Computed values

crystal, symmetry, functional, result, observed
Ca4IrAg, C2/c, r²SCAN, "intraband plasma frequency 2.83 eV; root-mean-square Fermi velocity 4.07 ×10⁵ m/s; product of resistivity and mean free path 26.5 ×10⁻¹⁶ Ω m²; ħω_p,min 2.52 eV; maximum plasma frequency 3.32 eV; ρλ along the most favorable axis 19.4 ×10⁻¹⁶ Ω m²", -
La2SnSi2, "P4/mbm, No. 127", r²SCAN, "intraband plasma frequency 3.05 eV; root-mean-square Fermi velocity 4.26 ×10⁵ m/s; product of resistivity and mean free path 25.9 ×10⁻¹⁶ Ω m²; ħω_p,min 2.91 eV; maximum plasma frequency 3.11 eV; ρλ along the most favorable axis 21.7 ×10⁻¹⁶ Ω m²", -
Sr2MgRuO6, Fm-3m, r²SCAN, average spin moment m_s per Ru site including the moments it induces 1.98 μ_B, -
Hf4In5Al2, "P2/m, No. 10", r²SCAN, smallest aluminum–aluminum separation d_min 2.63 Å; shortest In–Al bond length 2.82 Å; shortest Hf–Al bond length 2.90 Å; smallest indium–indium separation d_min 2.97 Å, -
Y2Rh5Zn5, "Pmmm, No. 47", r²SCAN, color coordinate L* 83; redness (a*) -1; b* (CIELAB color) 5; CIELAB chroma C* 5, -
gallium sesquiselenide (Ga2Se3), "I41md, No. 109", r²SCAN+rVV10, valence-band separation E_v1 − E_v2 0.00 eV, -
Hf2Ni9Al, "P4/mmm, No. 123", r²SCAN, cell volume per atom 12.0 A^3/atom, -
ScHf2NbN4, P2/m, r²SCAN, reflectivity at 450 nm 57 %; reflectivity at 550 nm 77 %; reflectivity at 633 nm 82 %; reflectivity at 650 nm 82 %, -
RbAlSe2, "Fddd, No. 70", r²SCAN+rVV10, shortest Al–Se bond length 2.38 Å; shortest Rb–Se bond length 3.62 Å, -
CaLaNi2In4, Amm2, r²SCAN, 5s-projected electron count per In site in the occupied bands 1.2; normalized first moment of the occupied In 5s projected density of states about E_F -5.82 eV; 5p-projected electron count per In site in the occupied bands 2.3; normalized first moment of the occupied In 5p projected density of states about E_F -2.71 eV, -
AlCmO3, "R-3c, No. 167", r²SCAN, cell volume per atom 10.6 A^3/atom, -
claudetite (arsenious oxide), "P21/c, No. 14", r²SCAN+rVV10 shifted to the HSE06 gap, zero-frequency electronic refractive index 1.99; electronic part of the relative permittivity (ε_el) 3.94; optical constant n at 589 nm 2.04; static electronic birefringence 0.088; birefringence at a wavelength of 589 nm 0.096; reciprocal dispersive power 26, "refractive index 1.92 (claudetite, at 589 nm, anisotropic crystal), size of the birefringence 0.14 (claudetite, greatest minus least index)"
Ta3MoS8, Cm, r²SCAN+rVV10, total magnetic moment per atom 0.00 Bohr magnetons per atom, -
LaGaGe2, P-3m1, r²SCAN, mean atoms-in-molecules (AIM) basin volume for La 23.5 Å^3; mean atoms-in-molecules (AIM) basin volume for Ga 19.1 Å^3; mean atoms-in-molecules (AIM) basin volume for Ge 25.1 Å^3, -
Li6FeBr6Cl2, I4/mmm, r²SCAN+U, enthalpy of formation -1.63 eV atom⁻¹, -
Rb2LiUSe4, "P2/m, No. 10", r²SCAN+rVV10, m_h* along [10−1] 1.6 m₀; hole eff. mass (8° from [101]) 2.2 m₀; m_h* (∥ b) 3.3 m₀, -
BaNdReN4, "P21/m, No. 11", r²SCAN, cell volume per atom 18.4 A^3/atom, -
double perovskite Ba2ScNbO6, -, r²SCAN, pressure derivative of the band gap 14.0 meV/GPa; theoretical band-gap deformation potential dE_g/d ln V -2.24 eV; theoretical dE_g^dir/d ln V -2.24 eV; bulk modulus (K) 160 GPa, -
Ni3Ga2Al2, "R-3m, No. 166", r²SCAN, 3p-projected electron count per Al site in the occupied bands 2.3; normalized first moment of the occupied Al 3p projected density of states about E_F -4.66 eV, -
KAgCdSe2, "Cmme, No. 67", r²SCAN+rVV10, mean atoms-in-molecules (AIM) basin volume for K 23.1 Å^3; mean atoms-in-molecules (AIM) basin volume for Ag 24.1 Å^3; mean atoms-in-molecules (AIM) basin volume for Cd 19.3 Å^3; mean atoms-in-molecules (AIM) basin volume for Se 35.2 Å^3, -
KSrTiBr6, "Cc, No. 9", r²SCAN+U+rVV10 shifted to the HSE06 gap, "theoretical onset energy in excess of the band gap E_g 0.08 eV; direct absorption onset at α = 10 μm⁻¹ 3.99 eV; linear absorption coefficient (direct transitions, 589 nm) 0.00 per μm; maximum theoretical PV efficiency for a 0.5-micrometer-thick absorber (direct absorption only) 3.8 %", -
Y5Al2Ge, "I4/mcm, No. 140", r²SCAN, partial DOS of Y 4d states at E_F per eV and Y atom 0.85; partial DOS of Al 3p states at E_F per eV and Al atom 0.31; partial DOS of Ge 4s states at E_F per eV and Ge atom 0.005; partial DOS of Ge 4p states at E_F per eV and Ge atom 0.085, -
Rh2SiSb, Pmc21, r²SCAN, DOS(E_F) (with SOC) 0.15 per eV per atom, -
Sr2MoO5, "P1, No. 1", r²SCAN, effective hole mass parallel to a 4.0 m₀, -
Ni2CrTe3, P21/m, r²SCAN+rVV10, C11 42.8 GPa; C12 21.6 GPa; C13 21.5 GPa; C22 86.1 GPa; C23 20.3 GPa; C33 74.8 GPa, -
KCdAs, "P4/nmm, No. 129", r²SCAN+rVV10, pressure derivative of the band gap 77.5 meV/GPa; theoretical band-gap deformation potential dE_g/d ln V -2.51 eV; theoretical dE_g^dir/d ln V -2.71 eV; bulk modulus (K) 32.3 GPa, -
YCo3Zn2, P6/mmm, r²SCAN, cell volume per atom 14.7 A^3/atom, -
CoGeS, "P21, No. 4", HSE, theoretical E_gap 0.97 eV, -
U3Ru4Al12, "P63/mmc, No. 194", r²SCAN, U spin moment magnitude (with SOC) 1.92 μ_B, -
CoRuO4, "P21/c, No. 14", r²SCAN+U, cell volume per atom 10.3 A^3/atom, -
Ti3V2Sb(PO4)6, R3, r²SCAN+U, mean atoms-in-molecules (AIM) basin volume for Ti 7.4 Å^3; mean atoms-in-molecules (AIM) basin volume for V 11.7 Å^3; mean atoms-in-molecules (AIM) basin volume for Sb 16.0 Å^3; mean atoms-in-molecules (AIM) basin volume for P 2.8 Å^3; mean atoms-in-molecules (AIM) basin volume for O 15.1 Å^3, -
Hf6Rh5Ir, "Immm, No. 71", r²SCAN, Fermi-level density of states 0.73 per eV per atom, -